## V2S2SeTe (space group P3m1)
PBE+D3(BJ) results
enthalpy of formation: -0.74 eV/atom

## Pb2NiSe2Te (space group P3m1)
vdW-DF-cx results
enthalpy of formation: -0.23 eV/atom

## ZrTa7C8 (space group I4/mmm)
MACE-MPA-0 (machine-learned potential) results
enthalpy of formation: -0.69 eV/atom

## ScGe2TaO6 (space group Fm-3m)
TPSS results
enthalpy of formation: -2.03 eV/atom

## W2GeSiTe8 (space group Pmmm)
DFT-PBEsol results
enthalpy of formation: 0.33 eV/atom

## A15 Nb3Ga
DFT-PBEsol results
enthalpy of formation: -0.21 eV/atom

## B6As (space group R-3m)
PW91 results
remark: doubtful: it includes the strain energy of another functional's geometry
enthalpy of formation: -0.17 eV/atom

## Ba2Ni7F18 (space group P-1)
PBE+U results
enthalpy of formation: -2.77 eV/atom